According to HISS, O_i near the a-Al2O3/1L-MoS2 interface (site 2.1 Å deep on the a-Al2O3 side of interface 1, coordination 1 Al + 1 O for q = +2, 2 Al + 1 H for q = -2) (remark: one site in one model; includes a wider rearrangement of the stack; not converged with the cell's size; an unsure charge correction; its depth differs with its charge; the same calculation in HSE06 missed its lab check) has a Hubbard U of the defect level, U_eff, with q = +1 as the middle charge state of -1.26 eV.
At the HISS level, substitutional S on the O site near the interface of amorphous HfO2 on monolayer MoS2 (layer: amorphous HfO2, distance from interface 2: 0.9 Å, bonded atoms: 3 Hf) (remark: one site in one model; a nearby site is lower; a lower state of another sort isn't counted; includes a wider rearrangement of the stack; the same calculation in HSE06 missed its lab check) shows a Hubbard U of the defect level, U_eff, with q = +1 as the middle charge state of -1.29 eV.
According to TASK, an Al vacancy near the interface of pseudomorphic Al0.25Ga0.75N on GaN(0001) (4.2 Å into the Al0.25Ga0.75N from interface 1, the Ga face, (0001), of GaN against Al0.25Ga0.75N, at a site bonded to 4 N) (remark: one site in one model; the same calculation in HSE06 missed its lab check) has a Hubbard U of the defect level, U_eff, with q = -1 as the middle charge state of 0.39 eV and a Hubbard U of the defect level, U_eff, with q = -2 as the middle charge state of 0.35 eV.
According to TASK, interstitial Si near the interface of SiO2 on Si3N4 (2.3 Å into the amorphous Si3N4 from interface 1, bonded to 2 N at charge +2, bonded to 1 N + 3 Si at charge -2) (remark: one site in one model; includes a wider rearrangement of the stack; its rebonding leaves an atom further out short of a bond; the same calculation in HSE06 missed its lab check) has a Hubbard U of the defect level, U_eff, with q = 0 as the middle charge state of 0.15 eV.
According to HISS, interstitial H near the interface of orthorhombic HfO2(100) on amorphous SiO2 (4.0 Å into the orthorhombic HfO2 from interface 2, bonded to 1 O at charge +1, bonded to 3 Hf at charge -2) (remark: one site in one model; the H stays a proton, with its electrons on the stack's own atoms; its depth differs with its charge; the same calculation in HSE06 missed its lab check) has a Hubbard U of the defect level, U_eff, with q = -1 as the middle charge state of 4.08 eV.
At the DFT-HSE06 level, near-interface oxygen vacancy in a-ZrO2/a-SiO2 (layer: amorphous SiO2, distance from interface 2: 4.1 Å, bonded atoms: 2 Si) (remark: one site in one model; not converged with the cell's size; this method missed its lab check) shows a Hubbard U of the defect level, U_eff, with q = +1 as the middle charge state of -1.78 eV.
According to HISS, an N vacancy near the interface of Si3N4 on the polar faces of Al0.25Ga0.75N (5.5 Å into the amorphous Si3N4 from interface 1, the metal face, (0001), of Al0.25Ga0.75N against Si3N4, at a site bonded to 3 Si) (remark: one site in one model; the defect moves or rebonds away from this site; the same calculation in HSE06 missed its lab check) has a Hubbard U of the defect level, U_eff, with q = 0 as the middle charge state of -1.45 eV.
According to HISS, a Si vacancy near the interface of ZrO2/SiO2 on Si(001) (7.2 Å into the Si from interface 1, the upper (001) face of Si against SiO2, at a site bonded to 4 Si) (remark: one site in one model; a nearby site is lower; a lower state of another sort isn't counted; the same calculation in HSE06 missed its lab check) has a Hubbard U of the defect level, U_eff, with q = +1 as the middle charge state of 0.59 eV.
At the TASK level, Zn replacing Al near the interface of an amorphous Al2O3 layer on amorphous In3GaZn2O8 (layer: amorphous Al2O3, distance from interface 1: 0.3 Å, bonded atoms: 4 O) (remark: one site in one model; involves a charge at which the stack's own anions bond to each other; the same calculation in HSE06 missed its lab check) shows a Hubbard U of the defect level, U_eff, with q = 0 as the middle charge state of 1.08 eV.
According to HISS, C on Si's site near the interface of nitrided SiO2 on 4H-SiC(11-20) (2.3 Å into the 4H-SiC from interface 1, at a site bonded to 3 C + 1 N) (remark: one site in one model; the same calculation in HSE06 missed its lab check) has a Hubbard U of the defect level, U_eff, with q = 0 as the middle charge state of 3.78 eV and a Hubbard U of the defect level, U_eff, with q = -1 as the middle charge state of 0.06 eV.
According to DFT-HSE06, V_P near the interface of HfO2 with the In-terminated (001) face of InP (2.0 Å into the InP from interface 2, the lower cation-terminated (001) face of InP against HfO2, at a site bonded to 4 In) (remark: one site in one model; the defect moves or rebonds away from this site; includes a wider rearrangement of the stack; not converged with the cell's size; this method missed its lab check) has a Hubbard U of the defect level, U_eff, with q = -2 as the middle charge state of -0.24 eV and a Hubbard U of the defect level, U_eff, with q = -3 as the middle charge state of 0.66 eV.
According to DFT-r2SCAN, V_O near the orthorhombic HfO2(100)/amorphous Al2O3 interface (layer: amorphous Al2O3, distance from interface 1: 4.2 Å, bonded atoms: 3 Al) (remark: one site in one model; not converged with the cell's size; a lower structure may be missing; the same calculation in HSE06 missed its lab check) has a Hubbard U of the defect level, U_eff, with q = +1 as the middle charge state of -0.25 eV.